We ran DFT-PBE on CuH3K (I4/mcm, No. 140) (-1.5% biaxial strain in the (001) plane) and found that its unit-cell edge length a is 5.803 Å, its unit-cell parameter c is 7.053 Å, its ρ is 2.955 g/cm3, its average nearest-neighbor distance is 1.846 Å, its distance from hydrogen to the closest atom in its first coordination shell is 1.573 Å and its distance from hydrogen to the furthest atom in its first coordination sphere is 1.763 Å.